Simulation summary

Sr2CdZnO2S2 in P3m1 | LDA | mean atomic volume: 19.4 Å^3/atom
carbon ditelluride in #136 | SevenNet-0+D3(BJ) (machine-learned potential) | mean atomic volume: 33.7 Å^3/atom